Computed values

Within r2SCAN ΔSCF on HSE06 geometries, an O atom (bonded to 2 Si at 1.60 Å with an angle of 148°; 3.4 Å from the defect's centre; 6.6 Å into the amorphous SiO2 from the interface) at a Si dangling bond (backed by three O) (charge 0; spin moment 1 μB; 3.3 Å into the amorphous SiO2 from the interface) in a stack of SiO2 on Si(001) (model 4) (remark: atoms' shifts narrowly missed their lab check; one small model of the interface; the mean of any spin-split line) is found to have an O 1s core-electron binding energy shift (ΔCEBE), zeroed at the interior average of the amorphous SiO₂ film without the defect of -0.10 eV. An O atom (neighbours Ga at 1.84 Å (which has 4 O), In at 2.07 Å (5 O), In at 2.17 Å (5 O)) in a-InGaZnO₄ (cooling rate 270 K/ps) (defect-free, quenched sample 1) was studied in r2SCAN ΔSCF (remark: not checked against measurements; a learned potential made the glass), where its O 1s binding energy relative to the average for oxygen in the defect-free film equals -0.09 eV. Within r2SCAN ΔSCF on HSE06 geometries, an O atom (bonded to 2 Si at 1.65 to 1.66 Å with an angle of 139°; 2.6 Å from the defect's centre; 2.9 Å into the amorphous SiO2 from the Si0.75Ge0.25/SiO2 interface at the channel's upper face) at an O vacancy (charge 0; 2.2 Å into the amorphous SiO2 from the Si0.75Ge0.25/SiO2 interface at the channel's upper face) in a stack of HfO₂ with an interfacial layer of SiO₂ on Si₀.₇₅Ge₀.₂₅(001) strained to match silicon (remark: atoms' shifts narrowly missed their lab check; one small model of the interface; the alloy is an ordered stand-in) is found to have an O 1s binding energy shift with respect to the same atom without the defect of -0.40 eV. Within HSE06 ΔSCF on r2SCAN geometries, a silver interstitial defect in low quartz (O₂Si) (charge +1, atom: O with 2 Si at 1.65 Å and 1 Ag at 2.23 Å, 2.2 Å from the defect) (remark: such values missed their lab check) is found to have a ΔBE(O 1s) vs. defect-free bulk of 1.33 eV.